the reaction MoH2Cp2(g) + 7/2 N2H4(g) → MoN(s) + 2 C2H2(g) + 6 HCN(g) + 8 H2(g)
functional: r²SCAN+rVV10//rev-vdW-DF2
remark: this method missed its lab check, putting depositions too far uphill
reaction energy without zero-point or thermal corrections: 10.81 eV
Gibbs reaction energy at 200 °C, all gases at 1 bar each: 0.79 eV
Gibbs reaction energy at 300 °C, all gases at 1 bar each: -0.84 eV
Gibbs reaction energy at 400 °C, all gases at 1 bar each: -2.51 eV

reaction Ti(CH3)Cl3(g) + 2 SiH3Cl(g) → TiSi2(s) + CH4(g) + 5 HCl(g)
functional: RPBE//rev-vdW-DF2
remark: this method missed its lab check, putting depositions too far uphill
reaction energy without zero-point or thermal corrections: 2.62 eV
Gibbs reaction energy at 200 °C, all gases at 1 bar each: 1.12 eV
Gibbs reaction energy at 300 °C, all gases at 1 bar each: 0.80 eV
Gibbs reaction energy at 400 °C, all gases at 1 bar each: 0.49 eV

reaction 2 Ni(iPr-dad)2(g) + 3/2 [AlCl3]2(g) → Ni2Al3(s) + 8 CH3CCH(g) + 8 HCN(g) + 15/2 H2(g) + 9 HCl(g), iPr-dad: 1,4-diisopropyl-1,4-diazabutadiene
functional: rev-vdW-DF2
remark: this method missed its lab check, putting depositions too far uphill
reaction energy without zero-point or thermal corrections: 40.63 eV
Gibbs reaction energy at 200 °C, all gases at 1 bar each: 15.20 eV
Gibbs reaction energy at 300 °C, all gases at 1 bar each: 10.73 eV
Gibbs reaction energy at 400 °C, all gases at 1 bar each: 6.26 eV

the reaction WF6(g) + 3/2 SiH4(g) → W(s) + 3/2 SiF4(g) + 3 H2(g)
functional: r²SCAN+rVV10//rev-vdW-DF2
remark: this method missed its lab check, putting depositions too far uphill
reaction energy without zero-point or thermal corrections: -5.37 eV
Gibbs reaction energy at 200 °C, all gases at 1 bar each: -6.45 eV
Gibbs reaction energy at 300 °C, all gases at 1 bar each: -6.65 eV
Gibbs reaction energy at 400 °C, all gases at 1 bar each: -6.87 eV

reaction RhCp(CO)2(g) + 11/12 O3(g) → Rh(s) + 3/4 CpH(g) + 5/4 CO2(g) + 2 CO(g) + 1/4 H2O(g)
functional: rev-vdW-DF2
remark: this method missed its lab check, putting depositions too far uphill
reaction energy without zero-point or thermal corrections: -5.55 eV
Gibbs reaction energy at 200 °C, all gases at 1 bar each: -7.16 eV
Gibbs reaction energy at 300 °C, all gases at 1 bar each: -7.48 eV
Gibbs reaction energy at 400 °C, all gases at 1 bar each: -7.80 eV

reaction Ir(CH2CHCHCH2)Cp(g) + 10 H2O(g) → Ir(s) + CH2CHCHCH2(g) + 5 CO2(g) + 25/2 H2(g)
functional: RPBE//rev-vdW-DF2
remark: this method missed its lab check, putting depositions too far uphill
reaction energy without zero-point or thermal corrections: 2.95 eV
Gibbs reaction energy at 200 °C, all gases at 1 bar each: -3.19 eV
Gibbs reaction energy at 300 °C, all gases at 1 bar each: -4.01 eV
Gibbs reaction energy at 400 °C, all gases at 1 bar each: -4.87 eV

the reaction ScCp3(g) + 1/2 Si3H8(g) → ScSi(s) + 1/2 cyclo[CH(SiH3)CHCHCHCH](g) + 5/2 CpH(g)
functional: optB88-vdW//rev-vdW-DF2
remark: this method missed its lab check, putting depositions too far uphill
reaction energy without zero-point or thermal corrections: 1.49 eV
Gibbs reaction energy at 200 °C, all gases at 1 bar each: 0.45 eV
Gibbs reaction energy at 300 °C, all gases at 1 bar each: 0.23 eV
Gibbs reaction energy at 400 °C, all gases at 1 bar each: 0.02 eV

reaction NiCp2(g) + 3 SiH2Cl2(g) → NiSi(s) + 2 CpH(g) + 2 SiHCl3(g) + H2(g)
functional: rev-vdW-DF2
remark: this method missed its lab check, putting depositions too far uphill
reaction energy without zero-point or thermal corrections: -2.19 eV
Gibbs reaction energy at 200 °C, all gases at 1 bar each: -2.58 eV
Gibbs reaction energy at 300 °C, all gases at 1 bar each: -2.67 eV
Gibbs reaction energy at 400 °C, all gases at 1 bar each: -2.77 eV

the reaction 6 MoF5(g) → Mo(s) + 5 MoF6(g)
functional: rev-vdW-DF2
remark: this method missed its lab check, putting depositions too far uphill
reaction energy without zero-point or thermal corrections: -3.46 eV
Gibbs reaction energy at 200 °C, all gases at 1 bar each: -1.23 eV
Gibbs reaction energy at 300 °C, all gases at 1 bar each: -0.79 eV
Gibbs reaction energy at 400 °C, all gases at 1 bar each: -0.36 eV

reaction 3 Zr(CH3)2Cp2(g) + 2 SiCl4(g) → ZrSi2(s) + 2 ZrCl4(g) + 6 C2H4(g) + 12 C2H2(g)
functional: optB88-vdW//rev-vdW-DF2
remark: this method missed its lab check, putting depositions too far uphill
reaction energy without zero-point or thermal corrections: 27.74 eV
Gibbs reaction energy at 200 °C, all gases at 1 bar each: 14.59 eV
Gibbs reaction energy at 300 °C, all gases at 1 bar each: 12.10 eV
Gibbs reaction energy at 400 °C, all gases at 1 bar each: 9.62 eV

reaction 13/3 ScSi(s) + ScCp2Cl(g) → 1/3 ScCl3(s) + 5 ScH2(s) + 13/3 SiC(s) + 17/3 C(s)
functional: rev-vdW-DF2
remark: this method missed its lab check, putting depositions too far uphill
reaction energy without zero-point or thermal corrections: -5.73 eV
Gibbs reaction energy at 200 °C, all gases at 1 bar each: -4.86 eV
Gibbs reaction energy at 300 °C, all gases at 1 bar each: -4.49 eV
Gibbs reaction energy at 400 °C, all gases at 1 bar each: -4.12 eV

net deposition reaction 5Ti(CH3)Cl3(g) + 11Si2H6(g) = Ti5Si3(s) + 15SiH3Cl(g) + 4SiH4(g) + 5CH4(g)
functional: rev-vdW-DF2
remark: this method missed its lab check, putting depositions too far uphill
reaction energy without zero-point or thermal corrections: -4.72 eV
Gibbs reaction energy at 200 °C, all gases at 1 bar each: -7.86 eV
Gibbs reaction energy at 300 °C, all gases at 1 bar each: -8.56 eV
Gibbs reaction energy at 400 °C, all gases at 1 bar each: -9.22 eV

reaction Ru(EtCp)(dmpd)(g) + 29/3 O3(g) → Ru(s) + 14 CO2(g) + 9 H2(g) + H2O(g), dmpd: 2,4-dimethylpentadienyl
functional: rev-vdW-DF2
remark: this method missed its lab check, putting depositions too far uphill
reaction energy without zero-point or thermal corrections: -69.39 eV
Gibbs reaction energy at 200 °C, all gases at 1 bar each: -78.68 eV
Gibbs reaction energy at 300 °C, all gases at 1 bar each: -80.37 eV
Gibbs reaction energy at 400 °C, all gases at 1 bar each: -82.07 eV

reaction 19/2 HfSi(s) + HfCpCl3(g) → 19/4 HfSi2(s) + 5 HfC(s) + 3/4 HfCl4(g) + 5/2 H2(g)
functional: RPBE//rev-vdW-DF2
remark: this method missed its lab check, putting depositions too far uphill
reaction energy without zero-point or thermal corrections: -0.60 eV
Gibbs reaction energy at 200 °C, all gases at 1 bar each: -2.50 eV
Gibbs reaction energy at 300 °C, all gases at 1 bar each: -2.74 eV
Gibbs reaction energy at 400 °C, all gases at 1 bar each: -3.00 eV

the reaction 5 HfN(s) + Hf(N(CH3)2)3Cp(g) → 2 Hf3N4(s) + 21/4 C(s) + 23/4 CH4(g)
functional: optB88-vdW//rev-vdW-DF2
remark: this method missed its lab check, putting depositions too far uphill
reaction energy without zero-point or thermal corrections: -7.21 eV
Gibbs reaction energy at 200 °C, all gases at 1 bar each: -10.17 eV
Gibbs reaction energy at 300 °C, all gases at 1 bar each: -10.69 eV
Gibbs reaction energy at 400 °C, all gases at 1 bar each: -11.20 eV

reaction NiCp(NO)(g) + 2 Al(CH3)3(g) + H2(g) → NiAl(s) + AlCp(g) + CO(g) + 1/2 N2(g) + 5 CH4(g)
functional: rev-vdW-DF2
remark: this method missed its lab check, putting depositions too far uphill
reaction energy without zero-point or thermal corrections: -4.21 eV
Gibbs reaction energy at 200 °C, all gases at 1 bar each: -5.79 eV
Gibbs reaction energy at 300 °C, all gases at 1 bar each: -6.13 eV
Gibbs reaction energy at 400 °C, all gases at 1 bar each: -6.46 eV

reaction Ni(acac)2(g) → Ni(s) + 9/2 C(s) + 2 CO2(g) + 7/2 CH4(g), acac: acetylacetonate
functional: r²SCAN+rVV10//rev-vdW-DF2
remark: this method missed its lab check, putting depositions too far uphill
reaction energy without zero-point or thermal corrections: -2.54 eV
Gibbs reaction energy at 200 °C, all gases at 1 bar each: -5.63 eV
Gibbs reaction energy at 300 °C, all gases at 1 bar each: -6.20 eV
Gibbs reaction energy at 400 °C, all gases at 1 bar each: -6.77 eV

the reaction Al(C2H5)3(g) + 1/3 [CuCl]3(g) → Cu(s) + Al(C2H5)2Cl(g) + 1/2 C2H4(g) + 1/2 C2H6(g)
functional: RPBE//rev-vdW-DF2
remark: this method missed its lab check, putting depositions too far uphill
reaction energy without zero-point or thermal corrections: -1.20 eV
Gibbs reaction energy at 200 °C, all gases at 1 bar each: -1.57 eV
Gibbs reaction energy at 300 °C, all gases at 1 bar each: -1.64 eV
Gibbs reaction energy at 400 °C, all gases at 1 bar each: -1.71 eV

reaction Pt(CH3)3Cp(g) + 8 N2H4(g) → Pt(s) + 8 HCN(g) + 7 H2(g) + 8 NH3(g)
functional: r²SCAN+rVV10//rev-vdW-DF2
remark: this method missed its lab check, putting depositions too far uphill
reaction energy without zero-point or thermal corrections: 2.02 eV
Gibbs reaction energy at 200 °C, all gases at 1 bar each: -9.62 eV
Gibbs reaction energy at 300 °C, all gases at 1 bar each: -11.57 eV
Gibbs reaction energy at 400 °C, all gases at 1 bar each: -13.54 eV

reaction Cu(hfac)(cod)(g) + 3/2 [AlI3]2(g) + 7/2 H2(g) → CuAl2(s) + Al(hfac)I2(g) + cod(g) + 7 HI(g), cod: 1,5-cyclooctadiene, hfac: hexafluoroacetylacetonate
functional: optB88-vdW//rev-vdW-DF2
remark: this method missed its lab check, putting depositions too far uphill
reaction energy without zero-point or thermal corrections: 6.05 eV
Gibbs reaction energy at 200 °C, all gases at 1 bar each: 3.60 eV
Gibbs reaction energy at 300 °C, all gases at 1 bar each: 3.15 eV
Gibbs reaction energy at 400 °C, all gases at 1 bar each: 2.70 eV

reaction 1/2 W(s) + HI(g) → 1/2 WI2(s) + 1/2 H2(g)
functional: r²SCAN+rVV10//rev-vdW-DF2
remark: not checked against measurements
reaction energy without zero-point or thermal corrections: -0.69 eV
Gibbs reaction energy at 200 °C, all gases at 1 bar each: -0.21 eV
Gibbs reaction energy at 300 °C, all gases at 1 bar each: -0.12 eV
Gibbs reaction energy at 400 °C, all gases at 1 bar each: -0.03 eV